DFT results

1. Ti3ZnO (Pm-3m, no. 221): r2SCAN largest atomic moment 0.38 μB, magnetisation 0.00 T, size of the spin polarisation at Fermi level 0.00 %, lead of parallel spins over the best other order -9 meV per magnetic atom
2. Sc6Fe2Hg (Immm, no. 71): r2SCAN largest atomic moment 2.25 μB, magnetisation 0.06 T, size of the spin polarisation at Fermi level 26 %, lead of parallel spins over the best other order 15 meV per magnetic atom
3. Li2NiO2 (P-3m1): r2SCAN+U largest atomic moment 1.69 μB, magnetisation 0.00 T, lead of parallel spins over the best other order -1 meV per magnetic atom
4. Fe3P6O20 (C2221): r2SCAN+U (remark: the magnetic order is undecided) largest atomic moment 4.10 μB, magnetisation 0.17 T, lead of parallel spins over the best other order -5 meV per magnetic atom
5. KEuIrH6 (F-43m, no. 216): r2SCAN largest atomic moment 6.83 μB, magnetisation 0.72 T, lead of parallel spins over the best other order 2 meV per magnetic atom
6. Ba2Al (C2/m, no. 12): r2SCAN (remark: the magnetic order is undecided) largest atomic moment 0.11 μB, magnetisation 0.05 T, size of the spin polarisation at Fermi level 54 %
7. La4RhO7 (C2/m): r2SCAN (remark: the magnetic order is undecided) largest atomic moment 0.60 μB, magnetisation 0.06 T, lead of parallel spins over the best other order 0.0 meV per magnetic atom
8. ZnCoSi2O6 (C2/c, no. 15): r2SCAN+U largest atomic moment 2.62 μB, magnetisation 0.00 T, lead of parallel spins over the best other order -1 meV per magnetic atom